{"formula": "P at the Σ13 (431)[-111] symmetric tilt grain boundary in fcc Cu", "case": "one solute atom per 0.98 nm²", "xc": "DFT (r2SCAN)", "remark": "only its sign was checked against measurements", "free-surface minus interface segregation energy per solute atom (Rice-Wang, negative = embrittling), with the solute at its as-cleaved surface site [eV]": -0.68, "W_sep(segregated) − W_sep(clean), as-cleaved solute position [J/m2]": -0.11}